crystal & symmetry & case & functional & remark & formation energy [eV atom⁻¹] & lab value \\
\hline
PbSnGeTe4 & R3m & sheet, 1 layer & PET-OMAD-S (machine-learned potential) & doubtful: it includes the strain energy of another functional's geometry & -0.13 & - \\
Cd$_8$Zn$_4$Se$_3$S$_5$Te$_4$ & P1, triclinic & - & PET-MAD-S 1.6 (machine-learned potential) & - & -0.72 & - \\
AgGaOS & Pmm2, orthorhombic & - & LDA & doubtful: it includes the strain energy of another functional's geometry & -0.84 & - \\
Zr$_3$TiO$_8$ & I$\bar{4}$2m, tetragonal & - & PBE & doubtful: it includes the strain energy of another functional's geometry & -3.31 & - \\
Ti2HgSn & Pmmm & - & PBE & doubtful: it includes the strain energy of another functional's geometry & -0.14 & - \\
Ta$_2$NbMo$_4$ & Fmm2, orthorhombic & - & RPBE & doubtful: it includes the strain energy of another functional's geometry & -0.06 & - \\
Sn$_2$Si$_6$C$_7$Ge & P3m1, trigonal & - & MACE-MPA-0 (machine-learned potential) & - & 0.22 & - \\
Ga$_2$Te$_3$ & Cc, monoclinic & - & LDA & doubtful: it includes the strain energy of another functional's geometry & -0.23 & Ga2Te3 (α, F-43m): formation enthalpy = -239 kJ/mol \\
1T-TaSe$_2$ & - & - & MACE-MPA-0 (machine-learned potential) & doubtful: it includes the strain energy of another functional's geometry & -0.78 & - \\
Ir$_2$B$_3$ & C2/m, monoclinic & - & PBE & - & -0.08 & - \\
W$_2$MoSiGe$_5$ & C2, monoclinic & - & PBEsol & - & -0.08 & - \\
W$_2$MoS$_4$Se$_2$ & Cm, monoclinic & two-dimensional structure, 1-layer & PBE+D3(BJ) & - & -0.74 & - \\